Computed values

Q: What does DD-PBE0 on HSE06 geometries give for a complex of an Al vacancy and a B atom occupying an Al lattice site in wurtzite aluminium nitride (P6₃mc) (charge 0, spin 3/2, about C1 symmetry, nucleus: Al with 4 N at 1.87 to 1.93 Å, 1.93 Å from the atom with the most spin) (remark: the isotropic part lacks core polarization)?
A: The isotropic ²⁷Al hyperfine coupling a is -8.86 MHz and the axial ²⁷Al hyperfine coupling b (A∥ = a + 2b) is 0.21 MHz.

Task: estimate the PBEsol on HSE06 geometries result for a complex of an Al vacancy and a Si atom occupying an Al lattice site in alpha-aluminium oxide (R-3c) (charge -1, spin 1/2, about C1 symmetry, nucleus: Al with 6 O at 1.91 to 1.93 Å, part of the defect, 3.75 Å from the atom with the most spin) (remark: the isotropic part lacks core polarization).
Answer: isotropic ²⁷Al hyperfine coupling a -0.66 MHz and axial ²⁷Al hyperfine coupling b (A∥ = a + 2b) 0.27 MHz